First-principles data

Au4AgIn (C2/m), -0.8% uniaxial strain along [001]
functional: DFT-LDA
electronic DOS in a window of about ±0.2 eV centered on the Fermi energy: 0.290 states/eV per atom
strain energy: 0.129 meV/atom
tension-positive uniaxial stress: -0.590 GPa

CdAl4P4Te (R3m), +1% uniaxial strain along [11-20]
functional: r2SCAN meta-GGA
strain energy: 0.775 meV/atom
tension-positive uniaxial stress: 1.086 GPa

Y2C3N6 (C2/m)
functional: MS1
electron effective mass: 0.83 m0

Mn3N (P6322)
functional: DFT (PBEsol)
remark: not the ground state
atomic volume: 9.4 A^3/atom

Na2PbHgCl6 (R3)
functional: SOGGA
calculated E_gap: 2.25 eV

SnGe5C2 (Cmm2), at a pressure of 6 GPa
functional: GFN1-xTB (tight binding)
remark: doubtful: it relaxed to a cell whose proportions differ from the given one's by over 8%
calculated E_gap: 0.00 eV

TaAu3 (P-6m2)
functional: r2SCAN meta-GGA
ΔHf: -0.02 eV atom⁻¹

Sr2Fe2OS2Cl2 (I4/mmm), -1% uniaxial strain along [001]
functional: HSE06 hybrid DFT
total magnetic moment per atom: 0.89 Bohr magnetons per atom

Al3NPAs (Imm2), at a pressure of 7.5 GPa
functional: HSE06 hybrid DFT
calculated E_gap: 1.37 eV

BeMg3S2Te2 (R3m)
functional: PET-OMat-S (machine-learned potential)
atomic volume: 25.7 A^3/atom

HfO2 (C2/m), at the lattice parameters of TiO2
functional: DFT (PBEsol)
calculated direct band gap: 4.538 eV
experiment: unstrained HfO2 (phase not stated): smallest direct gap 5.9 eV

Mn2CoZn (P4mm), at 2.5 GPa
functional: PET-OMat-S (machine-learned potential)
atomic volume: 11.6 A^3/atom